CuPt5 in C2/m, No. 12
functional: r2SCAN meta-GGA
N_5d(EF) of Pt in states/(eV·Pt atom): 1.20
N_3d(EF) of Cu in states/(eV·Cu atom): 0.37